Calculated properties

[r2SCAN + spin-orbit coupling] CsKSrI4 [I4mm]: VB spin splitting = 4 meV, spin splitting ΔCB = 0.00 meV
[r2SCAN + spin-orbit coupling] Fr2RbAsF6 [Fm-3m]: VB spin splitting = 0.00 meV, valence-band spin-splitting coefficient α = 0.00 eV Å, spin splitting ΔCB = 0.00 meV, conduction-band spin-splitting coefficient α = 0.00 eV Å
[r2SCAN + spin-orbit coupling] RbBBr4 [Pmn21]: VB spin splitting = 0.00 meV, valence-band spin-splitting coefficient α = 0.11 eV Å, spin splitting ΔCB = 0.00 meV
[r2SCAN + spin-orbit coupling] potassium monosilicide [P-43n]: VB spin splitting = 0.00 meV, spin splitting ΔCB = 0.00 meV
[r2SCAN + spin-orbit coupling] SrTeSe2 [Pm]: VB spin splitting = 48 meV, spin splitting ΔCB = 120 meV
[r2SCAN + spin-orbit coupling] C13H10CrO5 [P-1]: VB spin splitting = 0.00 meV, valence-band spin-splitting coefficient α = 0.00 eV Å, spin splitting ΔCB = 0.00 meV, conduction-band spin-splitting coefficient α = 0.00 eV Å
[r2SCAN + spin-orbit coupling] AgCd2GaS4 [Pmn21]: VB spin splitting = 3 meV, spin splitting ΔCB = 0.00 meV
[r2SCAN + spin-orbit coupling] Rb2InGaF6 [R-3]: VB spin splitting = 0.00 meV, valence-band spin-splitting coefficient α = 0.00 eV Å, spin splitting ΔCB = 0.00 meV, conduction-band spin-splitting coefficient α = 0.00 eV Å
[r2SCAN + spin-orbit coupling] cubic zirconium tungstate [P213]: VB spin splitting = 2 meV, spin splitting ΔCB = 22 meV
[r2SCAN + spin-orbit coupling] HgZn(SeCN)4 [I-4]: VB spin splitting = 6 meV, valence-band spin-splitting coefficient α = 0.07 eV Å, spin splitting ΔCB = 0.00 meV
[r2SCAN + spin-orbit coupling] Na4Ag2BiAs [Amm2]: VB spin splitting = 0.00 meV, valence-band spin-splitting coefficient α = 0.14 eV Å, spin splitting ΔCB = 60 meV
[r2SCAN + spin-orbit coupling] CaPbHgO4 [P2/m]: VB spin splitting = 0.00 meV, valence-band spin-splitting coefficient α = 0.00 eV Å, spin splitting ΔCB = 0.00 meV, conduction-band spin-splitting coefficient α = 0.00 eV Å
[r2SCAN + spin-orbit coupling] Rb2LaGaO4 [I-4]: VB spin splitting = 52 meV, spin splitting ΔCB = 0.00 meV
[r2SCAN + spin-orbit coupling] Bi2Te3 [R-3c]: VB spin splitting = 0.00 meV, valence-band spin-splitting coefficient α = 0.00 eV Å, spin splitting ΔCB = 0.00 meV, conduction-band spin-splitting coefficient α = 0.00 eV Å
[r2SCAN + spin-orbit coupling] magnesium hexafluorogermanate [P312]: VB spin splitting = 0.00 meV, spin splitting ΔCB = 0.00 meV
[r2SCAN + spin-orbit coupling] Ra3Ta2O8 [R-3m]: VB spin splitting = 0.00 meV, valence-band spin-splitting coefficient α = 0.00 eV Å, spin splitting ΔCB = 0.00 meV, conduction-band spin-splitting coefficient α = 0.00 eV Å
[r2SCAN + spin-orbit coupling] CsRb2SrCl5 [Immm]: VB spin splitting = 0.00 meV, valence-band spin-splitting coefficient α = 0.00 eV Å, spin splitting ΔCB = 0.00 meV, conduction-band spin-splitting coefficient α = 0.00 eV Å
[r2SCAN + spin-orbit coupling] C6H18Si2Te [C2/c]: VB spin splitting = 0.00 meV, valence-band spin-splitting coefficient α = 0.00 eV Å, spin splitting ΔCB = 0.00 meV, conduction-band spin-splitting coefficient α = 0.00 eV Å
[r2SCAN + spin-orbit coupling] CaU2O7 [R-3m]: VB spin splitting = 0.00 meV, valence-band spin-splitting coefficient α = 0.00 eV Å, spin splitting ΔCB = 0.00 meV, conduction-band spin-splitting coefficient α = 0.00 eV Å
[r2SCAN + spin-orbit coupling] BaSeS [Cmcm]: VB spin splitting = 0.00 meV, valence-band spin-splitting coefficient α = 0.00 eV Å, spin splitting ΔCB = 0.00 meV, conduction-band spin-splitting coefficient α = 0.00 eV Å
[r2SCAN + spin-orbit coupling] Tl2ScGaCl6 [R-3]: VB spin splitting = 0.00 meV, valence-band spin-splitting coefficient α = 0.00 eV Å, spin splitting ΔCB = 0.00 meV, conduction-band spin-splitting coefficient α = 0.00 eV Å
[r2SCAN + spin-orbit coupling] C4H6N2O3 [P212121]: VB spin splitting = 0.00 meV, spin splitting ΔCB = 0.00 meV
[r2SCAN + spin-orbit coupling] Cs2Rb2BeAs2 [R-3m]: VB spin splitting = 0.00 meV, valence-band spin-splitting coefficient α = 0.00 eV Å, spin splitting ΔCB = 0.00 meV, conduction-band spin-splitting coefficient α = 0.00 eV Å
[r2SCAN + spin-orbit coupling] AgHfF5 [Immm]: VB spin splitting = 0.00 meV, valence-band spin-splitting coefficient α = 0.00 eV Å, spin splitting ΔCB = 0.00 meV, conduction-band spin-splitting coefficient α = 0.00 eV Å